Simulation summary

1. antifluorite potassium chloroplatinate in Fm$\bar{3}$m: r2SCAN+rVV10 cohesive energy including spin-orbit coupling 3.20 eV atom⁻¹
2. Hf$_{2}$N$_{2}$O in P1: r2SCAN meta-GGA cohesive energy including spin-orbit coupling 7.35 eV atom⁻¹
3. Cl$_{6}$MgPt in C2/m: r2SCAN+rVV10 cohesive energy including spin-orbit coupling 3.09 eV atom⁻¹
4. MgO$_{6}$WZn$_{2}$ in R3: r2SCAN meta-GGA cohesive energy including spin-orbit coupling 5.11 eV atom⁻¹
5. C$_{13}$H$_{11}$ClN$_{2}$OPt in P$\bar{1}$: r2SCAN+rVV10 cohesive energy including spin-orbit coupling 5.11 eV atom⁻¹
6. HfLi$_{3}$S$_{8}$Sc$_{3}$ in R$\bar{3}$m: r2SCAN meta-GGA cohesive energy including spin-orbit coupling 5.06 eV atom⁻¹
7. C$_{16}$H$_{32}$N$_{8}$O$_{4}$PtS$_{4}$ in P$\bar{1}$: r2SCAN+rVV10 cohesive energy including spin-orbit coupling 4.34 eV atom⁻¹
8. Ca$_{7}$IrN$_{6}$ in Ibam: r2SCAN meta-GGA cohesive energy including spin-orbit coupling 4.35 eV atom⁻¹
9. Ca2PtRuO6 in C2/m: r2SCAN meta-GGA cohesive energy including spin-orbit coupling 5.13 eV atom⁻¹
10. CaIrO3 in R-3: r2SCAN meta-GGA cohesive energy including spin-orbit coupling 5.22 eV atom⁻¹
11. La$_{7}$Nb$_{3}$O$_{30}$W$_{4}$ in P$\bar{1}$: r2SCAN meta-GGA cohesive energy including spin-orbit coupling 6.86 eV atom⁻¹
12. NaO$_{3}$Os in R3: r2SCAN meta-GGA cohesive energy including spin-orbit coupling 4.83 eV atom⁻¹
13. CaTi2IrO8 in Cmmm: r2SCAN meta-GGA cohesive energy including spin-orbit coupling 5.79 eV atom⁻¹
14. Na4HfO4 in P-1: r2SCAN meta-GGA cohesive energy including spin-orbit coupling 4.72 eV atom⁻¹
15. AlMg$_{2}$N$_{4}$Ta in Pmn2$_{1}$: r2SCAN meta-GGA cohesive energy including spin-orbit coupling 5.56 eV atom⁻¹
16. C8H6O3W in P21/c: r2SCAN+rVV10 cohesive energy including spin-orbit coupling 5.37 eV atom⁻¹